Calculations on a vacancy of Si next to interstitial F in diamond cubic Si (Fd-3m) (charge 0, spin 1/2, about Cs symmetry, nucleus: Si with 4 Si at 2.35 to 2.36 Å, 5.82 Å from the atom with the most spin) with r2SCAN on HSE06 geometries (remark: the isotropic part lacks core polarization) yield an isotropic part of the ²⁹Si hyperfine tensor of -21.7 MHz and an anisotropic part b of the silicon-29 hyperfine interaction (where A∥ = a + 2b) of -2.06 MHz.